compound, system, experiment, theory, E_vac − E_VBM [eV]
rutile SnO2(100) surface, 12.1 Å thin film, SnO2 (P42/mnm): ionisation energy 7.9 eV (valence band maximum relative to vacuum), DFT-LDA, 8.51